* Zn6Ga10Ge9N26 (P3), ion: Cu, by: interstitial, directions: 1: a search for hops corrected in HSE06 (with a learned potential, which alone relaxed some or all structures) HSE06-calculated migration energy E_m of Cu_i along the easiest route 5.17 eV
* CdNiPd3O8 (R-3m), ion: Cu, by: interstitial, directions: 1: a search for hops corrected in HSE06 (with a learned potential, which alone relaxed some or all structures) HSE06-calculated migration energy E_m of Cu_i along the easiest route 1.47 eV